Computed values

| Crystal | Symmetry | System | Method | Remark | Result |
|---|---|---|---|---|---|
| C at the Σ9 (221)[1-10] symmetric tilt grain boundary in bcc Mo | - | most stable interstitial site, one solute atom per 0.89 nm² | r²SCAN | this method missed its lab check | E_seg relative to an interstitial site in bulk Mo (negative if bound) -2.23 eV |
| bond breaking in a free CdF molecule to give neutral Cd and F atoms | - | - | r²SCAN-D4//ωB97X-D3(BJ) | not checked against measurements | dissociation energy at 0 K 2.73 eV |
| Si-terminated HfSi(210) (lattice constants b < c < a) with adsorbed Si3H8 | - | - | RPBE//rev-vdW-DF2 | the same calculation in rev-vdW-DF2 missed its lab check on binding energies; an adsorbate has partly split | harmonic Gibbs free energy of adsorption at 10 Pa and 200 °C 0.48 eV; harmonic Gibbs free energy of adsorption at 10 Pa and 300 °C 0.80 eV; harmonic Gibbs free energy of adsorption at 10 Pa and 400 °C 1.11 eV |
| gas-phase dissociative ionization e⁻ + InMe(NMe3) → InMe⁺ + NMe3 + 2 e⁻ | - | - | PBE0-D3(BJ)//ωB97X-D3(BJ) | not checked against measurements | thermodynamic threshold (T = 0 K) 7.76 eV |
| bare Ru(0001) | - | C atom (in C4H11OSi; bonded to 2 H, O and C) of reacted SiMe3(OEt) (split into C4H11OSi (on Ru) and CH3 (on Ru)), coverage 0.99 per nm² | PBEsol ΔSCF on r²SCAN+rVV10 geometries | not checked against measurements; other products may be lower | core-level C 1s binding-energy shift (relative to C bonded to 2 H, O and C in gaseous SiMe3(OEt), after adding the adsorbate-free surface's work function) -1.21 eV |
| O2 at an tellurium site in freestanding monolayer 2H-MoTe2 | - | - | r²SCAN+rVV10 | a lower bound, as the guest's own compounds aren't counted; not checked against measurements | defect formation energy in the neutral charge state, Mo-rich limit, O2 gas as the O reservoir -2.99 eV; defect formation energy in the neutral charge state, Te-rich limit, O2 gas as the O reservoir -2.66 eV |
| polar orthorhombic Hf0.5Zr0.5O2 (space group Pca2₁) | - | (111) film, +2% biaxial strain, Hf16Zr16O64 SQS cell, homogeneous polarization switching via the tetragonal phase | r²SCAN | not checked against measurements | activation barrier for ferroelectric switching 45.3 meV per formula unit; Psp (half the switching charge along c) 45.7 μC cm⁻² |
| W (110), bare | - | reaction Hf(MeCp)2Me(OMe) → C14H19HfO* + H* (by C-H scission; Hf(MeCp)2Me(OMe) = methoxo(methyl)bis(methylcyclopentadienyl)hafnium) at a full inhibitor layer of butanethiol (bound by BuSH → C4H9* + S* + ½ H2; 2.7 per nm²), 1.48 nm² supercell | r²SCAN+rVV10 | - | Bader charge of the reacting W atom at the transition state 0.40 e; Bader charge of the reacting C atom at the transition state 0.59 e; Bader charge of the reacting H atom at the transition state -0.30 e |
| gas-phase reaction e + GaClBr → GaBr + Cl⁺ + 2e | - | - | PBE0-D3(BJ)//ωB97X-D3(BJ) | not checked against measurements | thermodynamic threshold (T = 0 K) 15.14 eV |
| 4H-SiC | P63mc | vacancy of C, 4H polytype, charge +1, spin 1/2, on the quasi-cubic site of C, about Cs symmetry, nucleus: C with 4 Si at 1.86 to 1.89 Å, 3.74 Å from the atom with the most spin, mean of 2 alike | PBEsol on HSE06 geometries | - | isotropic HFCC for ¹³C 11.1 MHz; ¹³C anisotropic hyperfine parameter b (A∥ = a + 2b) 2.29 MHz; site spin magnetisation (Voronoi-cell integration) 0.023 electrons |
| electron-impact dissociative attachment of YF2 gas forming YF and F⁻ | - | - | PBE0-D3(BJ)//ωB97X-D3(BJ) | not checked against measurements | thermodynamic threshold (T = 0 K) 3.15 eV |
| the gas-phase dissociation In(OH)3⁺ → In(OH)2⁺ + OH | - | - | ωB97M-V//ωB97X-D3(BJ) | not checked against measurements | reaction energy for dissociation at 0 K 0.99 eV |
| CaAu2 | Imma | r2SCAN structure, axes a < b < c | r²SCAN with spin–orbit coupling + Boltzmann transport with a constant mean free path | the same calculation in r2SCAN missed its lab check | ordinary Hall effect (OHE) coefficient in a weak a-axis magnetic field at 295 K (negative for electrons) -5.87 ×10⁻¹⁰ m³/C; ordinary Hall effect (OHE) coefficient in a weak b-axis magnetic field at 295 K (negative for electrons) -2.11 ×10⁻¹⁰ m³/C; ordinary part of the weak-field Hall coefficient at 295 K for H//c (RH < 0 if electron-like) -3.21 ×10⁻¹⁰ m³/C; ordinary RH at 295 K (low-field limit, directional average, negative if electron-like) -3.73 ×10⁻¹⁰ m³/C |
| hydroxylated monoclinic HfO2(-111) surface (2.3 terminal OH/nm², 2.3 bridging OH/nm²) | - | Si atom (in ClSi; bonded to Cl, and to 2 O of the surface) of reacted SiCl2 (split into ClSi (on Hf and O) and Cl (on Hf)), adsorbate coverage of 0.76 per nm² | r²SCAN on r²SCAN+rVV10 geometries | other products may be lower | initial-state Bader charge of Si (no core hole) 1.68 e; Bader charge of Si with the core hole (hole charge included) 1.79 e; change in adsorbate Bader electron population from the ground state to the core-hole state (overestimates electron transfer) 0.54 |
| quartz-type GeO2 | - | iron incorporated on the germanium sublattice (Fe_Ge) | DD-RSH-CAM | less sure for a partly filled d or f shell; the host's gap may be too wide; this method missed its lab check | ε(0/+1) − Ev 2.63 eV; Ec − ε(0/+1) 6.04 eV; ε(-1/0) − Ev 3.56 eV; Ec − ε(-1/0) 5.10 eV |
| the gas-phase reaction Ca(NH2)2 → Ca(NH2) + NH2 | - | - | CCSD(T)//PBE0-D3(BJ) | not checked against measurements | bond dissociation enthalpy at 298 K 318.9 kJ mol⁻¹ |
| Al(N(CH3)2)(acac)* → Al(N(CH3)2)* + acac* on Al/Co-terminated CoAl(110) | - | acac: acetylacetonate | RPBE//rev-vdW-DF2 | DFT didn't follow the whole path | transition-state energy relative to the adsorbed reactant 1.61 eV |
| R3m InGaZnO4 with Lu substituted for 6.25% of the Zn atoms (7.7×10²⁰ cm⁻³) | - | crystal with separate Ga and Zn layers, neutral dopants in a periodic supercell, undoped r2SCAN lattice parameters, without SOC | LAK on r²SCAN geometries | the same calculation in HSE06 missed its lab check | optical effective mass along the c axis (undoped host, rigid bands, same electron concentration) 0.400 m0; free-carrier optical mass for light polarized perpendicular to c (rigid-band host, equal electron concentration) 0.391 m0 |
| CO adsorbed on Si0.5Ge0.5(100) with OH on the Si and H on the Ge of each dimer, on alternate sides of the row | - | coverage 0.82 per nm², reacted: its C on 1 Ge and 1 Si, inserted into a surface bond, and in the surface 1 Ge-Si bond opened | r²SCAN+rVV10 | not checked against measurements; one random arrangement of the alloy; other products may be lower | reaction energy for chemisorption from the gas, with reaction at the surface (negative = exothermic) -0.44 eV |
| Li2Si | R-3m, No. 166 | at the r2SCAN equilibrium geometry | HSE06 + Boltzmann transport with a constant mean free path | the same calculation in r2SCAN missed its lab check; so anisotropic that a polycrystal's value can lie far from the mean | ordinary Hall effect (OHE) coefficient in a weak a-axis magnetic field at 295 K (negative for electrons) -4.07 ×10⁻¹⁰ m³/C; ordinary part of the weak-field Hall coefficient at 295 K for H//c (RH < 0 if electron-like) -1.97 ×10⁻¹⁰ m³/C; ordinary RH at 295 K (low-field limit, directional average, negative if electron-like) -3.37 ×10⁻¹⁰ m³/C |
| amorphous SiO2 film on amorphous InGaZnO4 | - | O vacancy with added F (charge +1; 2.1 Å into the amorphous SiO2 from the interface; nearest its centre are F at 0.0 Å, Si at 1.6 Å and O at 2.6 Å) in a stack | PBEsol on HSE06 geometries | atoms' shifts narrowly missed their lab check; one small model of the interface; includes a wider rearrangement of the stack; atoms move off their sites | defect-induced initial-state O 1s core-level shift for one atom 3.7 Å from the defect center 0.21 eV; defect-induced initial-state In 3d core-level shift for one atom 3.8 Å from the defect center 0.80 eV; defect-induced initial-state Si 2p core-level shift for one atom 4.0 Å from the defect center 0.10 eV |
| S substituting for Al at the metastable form of the coincidence interface of Al-terminated θ-CuAl2(001) with N-terminated WC-type TaN(0001) | - | one solute atom per 1.08 nm², matched at 3:15 surface cells, rotated by 15°, TaN strained by 0.1% and -3.7% | r²SCAN | not checked against measurements; an idealized interface, with no sites tried inside the TaN; the clean interface may be only metastable; a lower structure may exist; the fracture surfaces are metastable; the conductor would break within itself first | EFS^seg, bulk CuAl2 substitutional site to CuAl2 fracture surface (negative if bound) -2.79 eV |
| AuAl | P21/m, No. 11 | exact stoichiometry, axes chosen so that β = 92° | r²SCAN + transition-state theory with r²SCAN vibrations | this method missed its lab check on diffusion in compounds; a lower path may exist | Arrhenius activation energy at 300 °C of the net-transport (not tracer) diffusivity of Au (across (001)) 2.12 eV; log10 of the net-transport (not tracer) diffusivity of Au in cm²/s at 100 °C (across (001)) -29.1; log10 of the net-transport (not tracer) diffusivity of Au in cm²/s at 300 °C (across (001)) -19.1; log10 of the net-transport (not tracer) diffusivity of Au in cm²/s at 400 °C (across (001)) -16.4; Arrhenius prefactor of the gold net-transport diffusion coefficient perpendicular to (001) 0.3 cm²/s; activation volume of the net-transport (not tracer) diffusivity of Au (across (001)) 1.01 atomic volumes |
| a-InGaZnO (In:Ga:Zn = 1:3:2) | - | O atom (bonded to 2 Ga and 1 Zn; 2.72 Å from the defect) at an O vacancy holding two H (charge +2; as one H on metal and a hydroxyl; the missing O was bonded to 2 Ga and 1 Zn; nearest metals Ga at 1.7 Å, Zn at 1.9 Å, Ga at 2.5 Å, Ga at 3.1 Å and In at 3.5 Å) | LAK on r²SCAN geometries | such values missed their lab check; a learned potential made the glass | ¹⁷O quadrupolar coupling constant C_Q 5.39 MHz |